crystal & symmetry & method & remark & heat of formation [eV per atom] \\
\hline
Mg2Ge2PAs3 & C2 & r2SCAN meta-GGA & - & -0.37 \\
Fr3CsBr4Cl4 & Amm2 & DFT (PBEsol) & - & -1.43 \\
In3Al3Sb2As4 & P3m1 & SCAN & doubtful: it includes the strain energy of another functional's geometry & -0.33 \\
W-Co-Ni compound WCo2Ni & P4/mmm & SOGGA & - & -0.07 \\